At the r2SCAN level, the (100) surface of As2 Ba1 Cd1 Sr1 (space group Cmc2<sub>1</sub>, no. 36) (4.5 Å film) shows an E<sub>vac</sub> − E<sub>CBM</sub> of 1.5 eV.
At the PBEsol level, the (001) surface of Ag2 Au3 In1 (space group P2/m, no. 10) (19.2 Å film) shows a workfunction of 4.6 eV.
At the WC level, the (100) surface of Sc2In3GaN6 (space group C2/m) (14.4 Å film) (remark: doubtful: it includes the strain energy of another functional's geometry) shows a γ<sub>surf</sub> of 2.0 J m⁻².
According to MACE-MPA-0 (machine-learned potential), Mo5 Sc1 (space group C2/m, no. 12) has a lowest optical phonon frequency at Γ (imaginary shown as negative) of 118.8 cm^-1.
According to r2SCAN+rVV10, the (111) surface of B1 Mn2 Rh6 (space group Fm-3m, no. 225) (17.9 Å film) has a calculated band gap E<sub>g</sub> of 0.0 eV.
According to PET-OMAD-S (machine-learned potential), Al2 Ga1 In3 P6 (space group Cm, no. 8) has a G<sub>H</sub> of 34.67 GPa, a VRH-averaged elastic modulus E of 89.72 GPa, a highest zone-center phonon frequency of the computed cell of 427.7 cm^-1, a Poisson's ratio (Voigt–Reuss–Hill average) of 0.294, a Vickers hardness (empirical model) of 5.235 GPa and a polycrystalline longitudinal sound velocity of 5.463 km s⁻¹.
According to PET-OMat-S (machine-learned potential), the (11-20) surface of CdS (space group R3m) (4.1 Å film) has a γ<sub>surf</sub> of 0.3 J m⁻².
At the r2SCAN+rVV10 level, a Cd-on-Ga substitution in Ga3 O14 Sb1 Si2 Sr3 (space group P321, no. 150) (1 in 6) shows a total spin magnetic moment of the cell of 1 μB and a highest spin magnetic moment among all atomic sites of 0.222 μB.
According to r2SCAN+D3(BJ), an isolated sheet of Br2 Nb1 Se2 (space group C2/m, no. 12) (1 layer) has an E<sub>vac</sub> − E<sub>CBM</sub> of 4.1 eV.
At the DD-r2SCANH+SOC level, Cl2 F1 La1 (space group Cmcm, no. 63) shows a calculated band gap E<sub>g</sub> of 7.7 eV.
According to r2SCAN, Pb substituting for V (14-fold site) in Ta3NbV6Si6 (space group Amm2) (8.33% Pb) has an electronic DOS in a window of about ±0.4 eV centered on the Fermi energy of 0.663 states/eV per atom.
At the LDA level, TiPtCu4 (space group F-43m) shows an electronic DOS in a window of about ±0.4 eV centered on the Fermi energy of 0.499 states/eV per atom.
According to HSE06, the (110) surface of Nb1 Rh1 Ta1 Ti1 (space group P4mm, no. 99) (9.0 Å film) has an electronic DOS in a window of about ±0.2 eV centered on the Fermi energy of 0.623 states/eV per atom.
At the PBEsol level, the (010) surface of F2 H3 K5 (space group C2/m, no. 12) (3.8 Å film) shows a γ<sub>surf</sub> of 0.3 J m⁻².
At the PBEsol level, a Cr-on-Al substitution in Cr3Si-type Mo<sub>3</sub>Al (1 in 8) shows a substitution energy E<sub>sub</sub> of 1.8 eV.
At the PBEsol level, an Au-on-Mg substitution in antifluorite Mg<sub>2</sub>Pb (1 in 16) shows an electronic DOS in a window of about ±0.4 eV centered on the Fermi energy of 0.187 states/eV per atom.